Simulation summary

crystal & system & method & remark & ²H QCC (C_Q) [MHz] & η (EFG) \\
\hline
amorphous InGaZnO4 cooled from the melt at 270 K/ps & H atom (neighbours Zn at 1.71 Å (which has 3 O), In at 1.80 Å (5 O); nearest O at 2.66 and 2.69 Å) at interstitial H (charge -1; as H on metal; nearest metals Zn at 1.7 Å, In at 1.8 Å, Zn at 2.9 Å, Ga at 3.2 Å and In at 3.4 Å) & r2SCAN meta-GGA & such values missed their lab check, which had only other elements; a learned potential made the glass; usually not the lowest form at this charge; includes a lasting rearrangement of the glass & 0.088 & 0.01 \\